Calculations on WAlSe$_{3}$S (Amm2) with SOGGA (remark: doubtful: the cell and its end members may not have kept one structure) yield an energy of mixing from WAlS4 and WAlSe4 in the Cmmm structure of -22.13 meV/atom.
Calculations on CsMgSbBr6 (P312) (at 6 GPa) with r2SCAN+D3(BJ) (remark: without LO-TO splitting) yield a top optical phonon of 298 cm-1.